Computed values

According to r²SCAN + spin-orbit coupling, MnN₂Zr₄ (Cmcm) has a magnetocrystalline anisotropy coefficient of 0.020 MJ/m³ and a magneto-crystalline anisotropy energy E_MCA of 0.014 meV per magnetic atom.
According to DFT-r2SCAN, Sc4CuAu2Zn (R-3m) has a gold electric field gradient (Vzz) of 0.32 ×10²¹ V/m² and an asymmetry parameter η of the Au EFG tensor of 0.00.
At the DFT-r2SCAN level, Ca13Pt2 (P-1) shows a platinum electric field gradient (Vzz) of 1.66 ×10²¹ V/m² and an asymmetry parameter η of the Pt EFG tensor of 0.53.
At the r²SCAN + spin-orbit coupling level, CoIr₅Sc₆ (Cmmm) shows a Co orbital moment for magnetization along the a axis of 0.039 μB and an orbital magnetic moment of cobalt with spins along the b axis of 0.040 μB.
According to r²SCAN+rVV10, HgO₃Pb₃ (R3̄) has a mercury electric field gradient (Vzz) of 1.33 ×10²¹ V/m², an asymmetry parameter η of the Hg EFG tensor of 0.00, an absolute value of eQV_zz/h at the mercury nucleus of 12.4 MHz and a highest Hg NQR frequency of 6.22 MHz.
According to r²SCAN+rVV10, MgMoO₆Te (P2₁2₁2) (T/K = 300) has a phonon frequency below which 50% of the heat is carried of 55 cm⁻¹ and a phonon frequency below which 90% of the heat is carried of 192 cm⁻¹.
According to HSE06 + spin-orbit coupling, ordered GeSe₀.₇₅S₀.₂₅ (P1̄) has an intrinsic σ/τ at 600 K of 1.1e-05 ×10¹⁸ per Ω m s.
At the DFT-r2SCAN level, a neutral Nd vacancy in NdScSi (I4/mmm) (Nd-rich) (remark: ends as Sc on Nd's site beside a vacancy of Sc) shows a formation energy E_f of 2.16 eV.